YAgPd4Bi2 [P4/mmm] / PET-MAD-S 1.6 (machine-learned potential) / energy of mixing from YPd2Bi and AgPd2Bi in the P4/mmm structure -11.26 meV/atom